First-principles data

| crystal | symmetry | case | method | result |
|---|---|---|---|---|
| Cu2HgSiSe4 | I-42m | - | r2SCAN+rVV10 | E_f -0.34 eV atom⁻¹ |
| YPd2O4 | I41/a | - | r2SCAN | resistivity ρ at 300 K 33.1 μΩ cm |
| Au3Sn | I4/mmm | - | r2SCAN | volume 19.0 A^3/atom |
| orthorhombic LuNb₂B₄ | Immm, No. 71 | - | the Boltzmann equation for a metal (r2SCAN, scaled by Ziman's formula, with PBEsol's spin-orbit correction) | phonon contribution to the resistivity at 77 K from Ziman's formula with the r2SCAN functional and any spin-orbit coupling (SOC) correction 0.86 μΩ cm |
| rhombohedral CaMgS₂ | R3̄m, No. 166 | (101̄4) surface | r2SCAN | valence band maximum below the vacuum level 5.29 eV |
| Sr2CaO3 | P-3m1 | - | r2SCAN | volume 16.0 A^3/atom |
| HoNiCu4 | Cmmm | (201) surface, no spin | r2SCAN | surface formation energy 1.62 J/m2 |
| rhombohedral Ag₄Mn₃O₈ | R32, No. 155 | - | r2SCAN+U | E_f -1.22 eV atom⁻¹ |
| rhombohedral Zn₃In₂Te₆ | R3, No. 146 | - | r2SCAN+rVV10 | bulk modulus K 37 GPa |
| tetragonal LaIrPO | P4/nmm, No. 129 | - | r2SCAN | volume 17.4 A^3/atom |
| tetragonal Cu₂BeSnTe₄ | I4̄, No. 82 | - | HSE06 | magnetic moment per atom 0.00 μ_B/atom |
| orthorhombic InAl₂N₃ | Cmc2₁, No. 36 | - | PBEsol | E_f -0.97 eV atom⁻¹ |